[DFT (PBEsol)] bcc Fe (Im-3m), (001) surface, 9.8 Å film: surface energy per unit area = 3.01 J/m^2; vs expt.: Fe (Im-3m): mean surface energy 2.17 J/m²
[DFT-LDA] monoclinic ordered Cd0.5Zn0.5Cl2 (C2/m, No. 12), two-dimensional (2D) nanosheet, 2-layer slab: electron affinity = 4.39 eV
[PET-OMat-S (machine-learned potential)] trigonal YSc2N3 (P-3m1, No. 164), (10-10) surface plane, thickness t = 11.4 Å: surface energy per unit area = 2.64 J/m^2
[PBE0@PBE] trigonal zinc silicon nitride (P3m1, No. 156): calculated bandgap = 2.77 eV
[DFT-LDA] monoclinic In2Ga4AsSb5 (Pm, No. 6) (remark: doubtful): density of states within about 0.4 eV of the Fermi energy = 0.077 states/eV per atom
[HSEsol] triclinic Y2Sc4AlGaN8 (P1, No. 1): calculated bandgap = 1.52 eV
[DFT (PBEsol)] alpha-CdSO4 (Pmn21), N substituting for O (site 3 of 3), 1 in 16: unit-cell parameter a = 6.678 Å, b lattice parameter = 4.683 Å, c lattice constant = 4.722 Å, mean nearest-neighbor distance dNN of the dopant site = 1.595 Å, relative change in volume per atom = 0.290 %
[GLLB-SC] trigonal ordered CdS0.5Se0.5 (P3m1, No. 156): calculated bandgap = 1.63 eV